Computed values

Ga3Al2NP4 (Cm), (010) surface, 5.6 Å film / DFT-HSE06 / VBM depth below vacuum 6.04 eV
KAuSe(010) (#63), 12.2 Å film / DFT-PBEsol / VBM depth below vacuum 4.36 eV
PtOF2, sheet / N12-SX / VBM depth below vacuum 10.39 eV
In5N3P2 (R3m), (11-20) surface, 5.6 Å film / DFT-HSE06 / VBM depth below vacuum 5.53 eV
NiRhF6(10-10) (#148), 4.3 Å film / DFT-r2SCAN / VBM depth below vacuum 7.81 eV
Ag2HgSiSe3Te(010) (#8), 8.3 Å film / DFT-HSE06 / VBM depth below vacuum 6.21 eV
Sr2MnO3Cl(100) (#129), 5.8 Å film / DFT (LDA) / VBM depth below vacuum 3.21 eV
MgCdSSe(010) (#26), 7.2 Å film / r2SCAN+D4 / VBM depth below vacuum 6.39 eV
CaPb2Te3, (010) film, about 10 Å thick, with Ba for the outermost Ca / DFT-HSE06 / VBM depth below vacuum 4.35 eV
Cd4HgS4Te (Imm2), (100) surface, 8.5 Å film / HSEsol / VBM depth below vacuum 5.79 eV
Rb2PdP2 (Cmcm), (100) surface, 6.5 Å film / DFT-PBEsol / VBM depth below vacuum 1.28 eV
Pb3S2Br2, (001) slab, about 8 Å thick (on the ordered crystal's own axes), with Cl for the outermost Br / WC / VBM depth below vacuum 5.32 eV